Calculated properties

r2SCAN+SOC run on trigonal BaGaGeH (space group P3m1) (remark: The undoped crystal's own electrons and holes change the coefficient by 10 μV/K or more up to 10¹⁸ per cm³ at 600 K and up to 10¹⁹ at 900 K, and the second set's often at heavier doping and lower temperature too. Those values, of which some even have their sign reversed, hang on the gap, and on giving electrons and holes the same relaxation time. r2SCAN usually makes a gap too narrow. HSE06 gives these bands a gap of 0.81 eV) finished: undoped thermopower at 300 K with ∇T along a = -683 μV/K, undoped thermopower at 600 K with ∇T along a = -378 μV/K, undoped thermopower at 900 K with ∇T along a = -276 μV/K, intrinsic Seebeck coefficient along the c axis at 300 K = -397 μV/K, intrinsic Seebeck coefficient along the c axis at 600 K = -148 μV/K, intrinsic Seebeck coefficient along the c axis at 900 K = -125 μV/K
r2SCAN+rVV10 run on rhombohedral In₆Se₃S₂ (space group R3̄m), at 300 K finished: median mean free path (MFP) of heat-conducting phonons = 3.5 nm, median group velocity vg of the heat carriers = 1.3 km/s, median phonon lifetime (heat-carrying modes) = 2.6 ps
r2SCAN run on cubic Lu₄Ir₇Ge₆ (space group Im3̄m) finished: electron–phonon mass-enhancement parameter λ = 0.22, proportion of the total e-ph coupling strength λ carried by the three lowest-lying branches = 6 %, critical temperature for superconductivity = 0.00 K, anisotropic Tc = 0.00 K, renormalized Sommerfeld coefficient γ0(1 + λep) = 15 mJ/(K² mol of formula units), Fermi-level density of states g(EF) summed over spin = 0.30 per eV per atom
r2SCAN run on orthorhombic BaLu₂S₄ (space group Pnma), at 600 K finished: intragranular κ_lat along the a axis (grain size 100 nm) = 1.1 W m⁻¹ K⁻¹, single-grain lattice thermal conductivity κl (b axis, 100 nm grain) = 2.0 W m⁻¹ K⁻¹, lattice contribution to the thermal conductivity along c within one grain of size 100 nm = 1.2 W m⁻¹ K⁻¹